Simulation summary

We ran r2SCAN meta-GGA on F2MoO (space group Immm) and found that its mean Mo spin magnetic moment including the spin polarization it induces is 1.99 Bohr magnetons.